First-principles data

- H-passivated Si(110) (one H per top-layer Si), recoil ejection of SiH from the surface, kick 50° from the outward normal at a random open azimuth to the group SiH as a whole, which has 3 Si-Si bonds to the surface and whose Si lies 1.22 Å below the highest atom, 1.25 nm² cell at 0 K: HSE06 on r2SCAN geometries (remark: the same calculation in r2SCAN missed its lab check on differences between elements' cohesive energies) ΔE for removal of neutral SiH to infinity (all atoms frozen) 7.37 eV